## Nb4Ti4Si5Ge3 [Pm], substitutional Sb impurity at the Si site (site 3 of 5), site fraction 1/10
r²SCAN results
ΔE_sub: 1.23 eV

## Cd3SbBr3 [Pm], substitutional Ga impurity at the Cd site (site 1 of 3), site fraction 1/12
GGA-PBEsol results
remark: doubtful
ΔE_sub: 0.84 eV

## Au5Cu [P-62m], Li substituting for Au (next to 9 Au and 3 Cu), 1 in 30
HSE results
ΔE_sub: -1.13 eV

## CuAu3 [Pmmn], substitutional Ni impurity at the Au site (site 2 of 2), site fraction 1/24
r²SCAN results
ΔE_sub: 0.36 eV

## In3La9N2 [P-3m1], substitutional Pb impurity at the In site (site 2 of 2), site fraction 1/6
SevenNet-l3i5 (machine-learned potential) results
ΔE_sub: -0.24 eV

## NiAs-type CoSb, substitutional Sn impurity at the Sb site, site fraction 1/16
r2SCAN+SOC results
remark: doubtful: it includes the strain energy of another functional's geometry
ΔE_sub: 0.22 eV

## Mg3Sr4 [Cmmm], substitutional Zn impurity at the Mg site, site fraction 1/12
r2SCAN+rVV10 results
ΔE_sub: 0.29 eV

## WRuB4 [P-6m2], Mo substituting for W, 1 in 4
PET-MAD-S 1.6 (machine-learned potential) results
ΔE_sub: 0.00 eV

## Ni5Ir3Si8 [Cm], substitutional Pd impurity at the Ir site (6-fold site), site fraction 1/6
r²SCAN results
ΔE_sub: 0.70 eV

## Hf3Zr6N [Cmc21], C substituting for N, 1 in 4
SevenNet-l3i5 (machine-learned potential) results
ΔE_sub: 1.70 eV

## Ga3Pb3Ge2SbO14 [P321], substitutional Cu impurity at the Pb site, site fraction 1/6
GGA-PBEsol results
ΔE_sub: 2.83 eV

## A15 AlNb3 [Pm-3n], substitutional Rh impurity at the Al site, site fraction 1/8
PET-OMAD-S (machine-learned potential) results
ΔE_sub: -0.37 eV